Calculated properties

r2SCAN run on amorphous mixed oxide of indium, gallium and zinc in the atomic proportions 3:2:1, O atom (bonded to 1 In, 1 Ga and 1 Zn; 3.02 Å from the defect) at an O vacancy holding one H (charge -1; as H on metal; the missing O was bonded to 2 In, 1 Ga and 1 Zn; nearest metals Ga at 1.6 Å, In at 2.1 Å, In at 2.2 Å, Zn at 2.9 Å and Zn at 3.0 Å) (remark: not checked against measurements; a learned potential made the glass; it may ionize in a larger cell; metals trap two of the electrons, and in HSE06 such forms are almost never as stable as charge +1; without the cell's charged background, about 0.2 eV higher per unit of positive charge; with the core hole its sign may differ) finished: O 1s binding energy shift in the initial-state approximation, relative to the O mean in the pristine film = -0.35 eV, initial-state ΔBE(O 1s) vs. the same atom without the defect = -0.43 eV
r2SCAN run on amorphous In-Ga oxide (In:Ga = 1:1), O atom (bonded to 2 In and 2 Ga; 3.89 Å from the defect) at an O vacancy holding two H (charge +2; as one H on metal and a hydroxyl; the missing O was bonded to 2 In and 2 Ga; nearest metals Ga at 2.0 Å, In at 2.3 Å, Ga at 2.3 Å, In at 3.0 Å and In at 3.3 Å) (remark: not checked against measurements; a learned potential made the glass; without the cell's charged background, about 0.2 eV higher per unit of positive charge; with the core hole its sign may differ) finished: O 1s binding energy shift in the initial-state approximation, relative to the O mean in the pristine film = 0.48 eV, initial-state ΔBE(O 1s) vs. the same atom without the defect = 0.04 eV
r2SCAN run on amorphous In-Ga-O with In:Ga = 2:1, O atom (bonded to 2 In and 1 Ga; to 3 In and 1 Ga without the defect; 2.65 Å from the defect) at an O vacancy holding one H (charge -1; as H on metal; the missing O was bonded to 1 In and 2 Ga; nearest metals In at 1.7 Å, Ga at 1.9 Å, Ga at 2.4 Å, In at 3.2 Å and Ga at 3.4 Å) (remark: not checked against measurements; a learned potential made the glass; it may ionize in a larger cell; metals trap two of the electrons, and in HSE06 such forms are almost never as stable as charge +1; without the cell's charged background, about 0.2 eV higher per unit of positive charge; with the core hole its sign may differ) finished: O 1s binding energy shift in the initial-state approximation, relative to the O mean in the pristine film = -0.15 eV, initial-state ΔBE(O 1s) vs. the same atom without the defect = -0.04 eV
r2SCAN run on amorphous mixed oxide of indium, gallium and zinc in the atomic proportions 4:1:1, O atom (neighbours Zn at 1.91 Å (which has 4 O), In at 2.06 Å (5 O), In at 2.19 Å (4 O); 3.68 Å from the defect) at an O vacancy holding one H (charge -1; as H on metal; the missing O was bonded to 3 In and 1 Zn; nearest metals In at 1.9 Å, Zn at 2.2 Å, In at 2.3 Å, In at 2.5 Å and Ga at 3.2 Å) (remark: not checked against measurements; a learned potential made the glass; it may ionize in a larger cell; metals trap two of the electrons, and in HSE06 such forms are almost never as stable as charge +1; without the cell's charged background, about 0.2 eV higher per unit of positive charge; with the core hole its sign may differ) finished: O 1s binding energy shift in the initial-state approximation, relative to the O mean in the pristine film = -0.58 eV, initial-state ΔBE(O 1s) vs. the same atom without the defect = -0.93 eV
r2SCAN run on amorphous Ga-Zn oxide (Ga:Zn = 2:1), O atom (neighbours Zn at 1.87 Å (which has 4 O), Ga at 1.88 Å (5 O), Zn at 1.95 Å (4 O)), defect-free, quenched sample 8 (remark: not checked against measurements; a learned potential made the glass) finished: O 1s binding energy shift in the initial-state approximation, relative to the O mean in the pristine film = -0.59 eV
r2SCAN run on amorphous In-Zn-O with In:Zn = 1:2, O atom (bonded to 2 In and 2 Zn; 3.08 Å from the defect) at an O vacancy with one H 2.9 Å away (charge -1; as H on metal; the missing O was bonded to 4 Zn; the metals nearest to the vacant site are Zn at 1.5 Å, Zn at 1.6 Å, Zn at 1.8 Å, Zn at 2.3 Å and Zn at 3.2 Å) (remark: not checked against measurements; a learned potential made the glass; it may ionize in a larger cell; metals trap two of the electrons, and in HSE06 such forms are almost never as stable as charge +1; without the cell's charged background, about 0.2 eV higher per unit of positive charge; with the core hole its sign may differ) finished: O 1s binding energy shift in the initial-state approximation, relative to the O mean in the pristine film = -0.42 eV, initial-state ΔBE(O 1s) vs. the same atom without the defect = -0.07 eV
r2SCAN run on amorphous In-Ga-O with In:Ga = 3:1, O atom (bonded to 2 In and 1 Ga; 3.29 Å from the defect) at an O vacancy (charge 0; the missing O was bonded to 2 In and 1 Ga; nearest metals In at 1.9 Å, In at 2.1 Å, Ga at 2.1 Å, In at 3.4 Å and In at 3.5 Å) (remark: not checked against measurements; a learned potential made the glass; it may ionize in a larger cell; with the core hole its sign may differ) finished: O 1s binding energy shift in the initial-state approximation, relative to the O mean in the pristine film = -0.51 eV, initial-state ΔBE(O 1s) vs. the same atom without the defect = 0.05 eV
r2SCAN run on amorphous mixed oxide of indium, gallium and zinc in the atomic proportions 1:4:1, O atom (bonded to 3 Ga; 3.19 Å from the defect) at an O vacancy (charge 0; the missing O was bonded to 1 In, 2 Ga and 1 Zn; nearest metals Ga at 1.5 Å, Zn at 1.8 Å, In at 2.3 Å, Ga at 2.8 Å and Zn at 3.1 Å) (remark: not checked against measurements; a learned potential made the glass; with the core hole its sign may differ) finished: O 1s binding energy shift in the initial-state approximation, relative to the O mean in the pristine film = 0.41 eV, initial-state ΔBE(O 1s) vs. the same atom without the defect = 0.07 eV
r2SCAN run on amorphous Ga-Zn-O with Ga:Zn = 1:1, O atom (bonded to 1 Ga and 3 Zn; 2.87 Å from the defect) at an O vacancy holding one H (charge -1; as H on metal; the missing O was bonded to 2 Ga and 1 Zn; nearest metals Ga at 1.4 Å, Ga at 2.0 Å, Zn at 2.0 Å, Ga at 3.3 Å and Ga at 3.5 Å) (remark: not checked against measurements; a learned potential made the glass; metals trap two of the electrons; includes a lasting rearrangement of the glass; without the cell's charged background, about 0.2 eV higher per unit of positive charge; with the core hole its sign may differ) finished: O 1s binding energy shift in the initial-state approximation, relative to the O mean in the pristine film = 0.08 eV, initial-state ΔBE(O 1s) vs. the same atom without the defect = 0.07 eV
r2SCAN run on amorphous InGaZnO4 with a low mass density of 5.24 g cm⁻³, O atom (bonded to 3 In and 1 Zn; 3.53 Å from the defect) at interstitial H (charge +1; as a hydroxyl; nearest metals Zn at 2.4 Å, Zn at 2.4 Å, Zn at 2.7 Å, In at 2.8 Å and Ga at 2.9 Å) (remark: not checked against measurements; a learned potential made the glass; includes a lasting rearrangement of the glass; without the cell's charged background, about 0.2 eV higher per unit of positive charge; with the core hole its sign may differ) finished: O 1s binding energy shift in the initial-state approximation, relative to the O mean in the pristine film = 0.17 eV, initial-state ΔBE(O 1s) vs. the same atom without the defect = 0.10 eV
r2SCAN run on amorphous In-Ga-O with In:Ga = 1:2, O atom (bonded to 2 Ga; 3.90 Å from the defect) at an O vacancy (charge +2; the missing O was bonded to 1 In and 2 Ga; nearest metals Ga at 2.0 Å, Ga at 2.1 Å, In at 2.2 Å, Ga at 3.3 Å and Ga at 3.5 Å) (remark: not checked against measurements; a learned potential made the glass; without the cell's charged background, about 0.2 eV higher per unit of positive charge; with the core hole its sign may differ) finished: O 1s binding energy shift in the initial-state approximation, relative to the O mean in the pristine film = -1.14 eV, initial-state ΔBE(O 1s) vs. the same atom without the defect = 0.04 eV
r2SCAN run on amorphous In-Zn-O with In:Zn = 1:3, O atom (bonded to 2 In and 2 Zn; 3.33 Å from the defect) at interstitial H (charge +1; as a hydroxyl; nearest metals Zn at 2.4 Å, Zn at 2.4 Å, Zn at 2.6 Å, Zn at 2.6 Å and In at 2.6 Å) (remark: not checked against measurements; a learned potential made the glass; without the cell's charged background, about 0.2 eV higher per unit of positive charge; with the core hole its sign may differ) finished: O 1s binding energy shift in the initial-state approximation, relative to the O mean in the pristine film = 0.06 eV, initial-state ΔBE(O 1s) vs. the same atom without the defect = 0.10 eV
r2SCAN run on amorphous Ga-Zn-O with Ga:Zn = 1:5, O atom (bonded to 4 Zn; to 5 Zn without the defect; 1.98 Å from the defect) at an O vacancy (charge +2; the missing O was bonded to 4 Zn; nearest metals Zn at 2.0 Å, Zn at 2.2 Å, Zn at 2.6 Å, Zn at 2.9 Å and Zn at 3.3 Å) (remark: not checked against measurements; a learned potential made the glass; without the cell's charged background, about 0.2 eV higher per unit of positive charge; with the core hole its sign may differ) finished: O 1s binding energy shift in the initial-state approximation, relative to the O mean in the pristine film = 0.27 eV, initial-state ΔBE(O 1s) vs. the same atom without the defect = 0.40 eV
r2SCAN run on amorphous Ga-Zn-O with Ga:Zn = 5:1, O atom (bonded to 3 Ga; 3.70 Å from the defect) at interstitial H (charge +1; as a hydroxyl; nearest metals Ga at 2.4 Å, Zn at 2.5 Å, Ga at 3.0 Å, Ga at 3.1 Å and Ga at 3.2 Å) (remark: not checked against measurements; a learned potential made the glass; without the cell's charged background, about 0.2 eV higher per unit of positive charge; with the core hole its sign may differ) finished: O 1s binding energy shift in the initial-state approximation, relative to the O mean in the pristine film = 0.94 eV, initial-state ΔBE(O 1s) vs. the same atom without the defect = 0.28 eV
r2SCAN run on amorphous form of Ga2O3, O atom (bonded to 3 Ga; 3.29 Å from the defect) at interstitial H (charge +1; as a hydroxyl; nearest metals Ga at 2.4 Å, Ga at 2.4 Å, Ga at 2.6 Å, Ga at 2.7 Å and Ga at 3.4 Å) (remark: not checked against measurements; a learned potential made the glass; without the cell's charged background, about 0.2 eV higher per unit of positive charge; with the core hole its sign may differ) finished: O 1s binding energy shift in the initial-state approximation, relative to the O mean in the pristine film = 0.16 eV, initial-state ΔBE(O 1s) vs. the same atom without the defect = 0.11 eV
r2SCAN run on amorphous mixed oxide of indium, gallium and zinc in the atomic proportions 3:1:2, O atom (bonded to 3 In and 1 Ga; 3.23 Å from the defect) at an O vacancy (charge 0; the missing O was bonded to 1 In and 2 Zn; nearest metals Zn at 1.7 Å, Zn at 1.8 Å, In at 1.8 Å, In at 3.2 Å and Ga at 3.5 Å) (remark: not checked against measurements; a learned potential made the glass; with the core hole its sign may differ) finished: O 1s binding energy shift in the initial-state approximation, relative to the O mean in the pristine film = 0.80 eV, initial-state ΔBE(O 1s) vs. the same atom without the defect = -0.01 eV
r2SCAN run on amorphous mixed oxide of indium, gallium and zinc in the atomic proportions 2:1:3, O atom (neighbours Ga at 1.83 Å (which has 4 O), Zn at 1.91 Å (4 O), In at 2.08 Å (5 O)), no defects, quench #3 (remark: not checked against measurements; a learned potential made the glass) finished: O 1s binding energy shift in the initial-state approximation, relative to the O mean in the pristine film = -0.08 eV
r2SCAN run on amorphous In-Zn oxide (In:Zn = 2:1), O atom (bonded to 3 In; 2.73 Å from the defect) at an O vacancy with one H 2.5 Å away (charge -1; as H on metal; the missing O was bonded to 4 In; the metals nearest to the vacant site are In at 1.6 Å, In at 1.9 Å, In at 2.4 Å, In at 2.6 Å and Zn at 3.6 Å) (remark: not checked against measurements; a learned potential made the glass; it may ionize in a larger cell; metals trap two of the electrons, and in HSE06 such forms are almost never as stable as charge +1; without the cell's charged background, about 0.2 eV higher per unit of positive charge; with the core hole its sign may differ) finished: O 1s binding energy shift in the initial-state approximation, relative to the O mean in the pristine film = -0.10 eV, initial-state ΔBE(O 1s) vs. the same atom without the defect = 0.17 eV
r2SCAN run on amorphous In-Zn-O with In:Zn = 1:5, O atom (bonded to 1 In and 3 Zn; 3.79 Å from the defect) at interstitial H (charge -1; as a hydroxyl; nearest metals Zn at 2.5 Å, Zn at 2.5 Å, Zn at 2.5 Å, Zn at 2.6 Å and Zn at 3.1 Å) (remark: not checked against measurements; a learned potential made the glass; it may ionize in a larger cell; metals trap two of the electrons, and in HSE06 such forms are almost never as stable as charge +1; without the cell's charged background, about 0.2 eV higher per unit of positive charge; with the core hole its sign may differ) finished: O 1s binding energy shift in the initial-state approximation, relative to the O mean in the pristine film = -0.50 eV, initial-state ΔBE(O 1s) vs. the same atom without the defect = -0.08 eV
r2SCAN run on amorphous In-Ga-O with In:Ga = 1:5, O atom (bonded to 1 In and 2 Ga; 3.41 Å from the defect) at an O vacancy (charge 0; the missing O was bonded to 1 In and 2 Ga; nearest metals Ga at 1.5 Å, Ga at 1.7 Å, In at 2.2 Å, Ga at 3.5 Å and Ga at 3.6 Å) (remark: not checked against measurements; a learned potential made the glass; with the core hole its sign may differ) finished: O 1s binding energy shift in the initial-state approximation, relative to the O mean in the pristine film = -0.37 eV, initial-state ΔBE(O 1s) vs. the same atom without the defect = -0.09 eV
r2SCAN run on amorphous In-Ga-Zn oxide (In:Ga:Zn = 2:3:1), O atom (bonded to 1 In and 2 Ga; 3.31 Å from the defect) at interstitial H (charge -1; as a hydroxyl; nearest metals In at 2.3 Å, Ga at 2.5 Å, Ga at 2.6 Å, Ga at 2.7 Å and Zn at 3.0 Å) (remark: not checked against measurements; a learned potential made the glass; metals trap two of the electrons, and in HSE06 such forms are almost never as stable as charge +1; includes a lasting rearrangement of the glass; without the cell's charged background, about 0.2 eV higher per unit of positive charge; with the core hole its sign may differ) finished: O 1s binding energy shift in the initial-state approximation, relative to the O mean in the pristine film = -0.42 eV, initial-state ΔBE(O 1s) vs. the same atom without the defect = -0.08 eV
r2SCAN run on amorphous In-Ga-Zn oxide (In:Ga:Zn = 1:1:2), O atom (bonded to 1 In, 1 Ga and 2 Zn; 3.12 Å from the defect) at an O vacancy holding two H (charge +2; as one H on metal and a hydroxyl; the missing O was bonded to 2 In and 2 Zn; nearest metals Zn at 1.9 Å, In at 2.2 Å, In at 2.5 Å, Zn at 2.6 Å and Ga at 3.3 Å) (remark: not checked against measurements; a learned potential made the glass; without the cell's charged background, about 0.2 eV higher per unit of positive charge; with the core hole its sign may differ) finished: O 1s binding energy shift in the initial-state approximation, relative to the O mean in the pristine film = 0.48 eV, initial-state ΔBE(O 1s) vs. the same atom without the defect = 0.40 eV
r2SCAN run on amorphous mixed oxide of indium, gallium and zinc in the atomic proportions 1:3:2, O atom (bonded to 3 Ga; 1.78 Å from the defect) at an O vacancy (charge +2; the missing O was bonded to 3 Ga; nearest metals Ga at 1.9 Å, Ga at 2.1 Å, Ga at 2.4 Å, Ga at 3.3 Å and Ga at 3.3 Å) (remark: not checked against measurements; a learned potential made the glass; includes a lasting rearrangement of the glass; without the cell's charged background, about 0.2 eV higher per unit of positive charge; with the core hole its sign may differ) finished: O 1s binding energy shift in the initial-state approximation, relative to the O mean in the pristine film = 0.78 eV, initial-state ΔBE(O 1s) vs. the same atom without the defect = 0.20 eV
r2SCAN run on amorphous mixed oxide of indium, gallium and zinc in the atomic proportions 5:1:3, O atom (bonded to 2 In and 1 Zn; 2.55 Å from the defect) at an O vacancy with one H 2.4 Å away (charge -1; as H on metal; the missing O was bonded to 2 In, 1 Ga and 1 Zn; the metals nearest to the vacant site are In at 1.5 Å, In at 1.8 Å, Zn at 2.6 Å, Ga at 2.9 Å and Zn at 3.7 Å) (remark: not checked against measurements; a learned potential made the glass; it may ionize in a larger cell; metals trap two of the electrons, and in HSE06 such forms are almost never as stable as charge +1; without the cell's charged background, about 0.2 eV higher per unit of positive charge; with the core hole its sign may differ) finished: O 1s binding energy shift in the initial-state approximation, relative to the O mean in the pristine film = -0.67 eV, initial-state ΔBE(O 1s) vs. the same atom without the defect = 0.10 eV